formula  symmetry  system  method  remark  equilibrium activation energy for diffusion by the vacancy mechanism, relative to its most stable site [eV]
Ag  Fm3̄m  silicon impurity atoms dissolved  optB86b-vdW on r2SCAN geometries  the same calculation in r2SCAN missed its lab check on differences between solutes  1.30
W  Pm-3n  dissolved Ga  optB86b-vdW on r2SCAN geometries  the same calculation in r2SCAN missed its lab check on differences between solutes  6.12
Os  P6₃/mmc  bismuth impurity atoms dissolved  RPBE on r2SCAN geometries  the same calculation in r2SCAN missed its lab check on differences between solutes  5.13
Rh  Fm3̄m  yttrium impurity atoms dissolved  RPBE on r2SCAN geometries  the same calculation in r2SCAN missed its lab check on differences between solutes  2.91
Ru  P6₃/mmc  iridium impurity atoms dissolved  RPBE on r2SCAN geometries  the same calculation in r2SCAN missed its lab check on differences between solutes  4.91
Ti  P6₃/mmc  cadmium impurity atoms dissolved  r2SCAN  this method missed its lab check on differences between solutes; this route is in doubt  2.82
Hf  P63/mmc  dissolved Os  r2SCAN  this method missed its lab check on differences between solutes  3.39